compound; space group; system; method; remark; result
tetragonal Ta4N3; I4/mmm; magnesium incorporated on the tantalum sublattice, vacancy-ordered rock-salt structure, lowest-energy inequivalent site; PBEsol on r2SCAN geometries; not checked against measurements; solution energy (against bulk Mg and bulk Ta) 0.15 eV
cubic TiN (titanium(III) nitride); Fm-3m; cadmium incorporated on the titanium sublattice; optB86b-vdW on r2SCAN geometries; not checked against measurements; solution energy (against bulk Cd and bulk Ti) 6.26 eV